Computed values

Task: estimate the PBEsol on HSE06 geometries result for In on Hf's site next to interstitial Cu in monoclinic HfO2 in P21/c (charge -1, spin 1/2, about C1 symmetry, nucleus: O with 4 Hf at 2.09 to 2.30 Å and 1 Cu at 2.27 Å, 2.27 Å from the atom with the most spin) (remark: this charge is never the stable one).
Answer: isotropic ¹⁷O hyperfine coupling a -42.9 MHz, axial ¹⁷O hyperfine coupling b (A∥ = a + 2b) -9.75 MHz, quadrupole coupling eQVzz/h of ¹⁷O 1.15 MHz and net spin on the atom (in its Voronoi cell) 0.073 electrons

Q: What does DFT-PBEsol give for the band of the O-H stretch of OH bonded to Hf (the lower in wavenumber of 2 such; one mode per cell) at the reacting site after the step Hf-O-H* + SiH(NMe2)3 → Hf-O-SiH(NMe2)2* + HNMe2 (earlier: HfCl4 binds at O-H and loses Cl as HCl, then H2O replaces the grafted group's Cl with OH, releasing HCl (three times)) on Q³ α-cristobalite SiO2(101) surface (4.9 SiOH nm⁻²) (computational cell 1.6 nm² in area) (remark: not checked against measurements; the product may have lower forms; rough, from few k-points)?
A: The infrared intensity (per cell, summed over both in-plane directions) is 51 km/mol.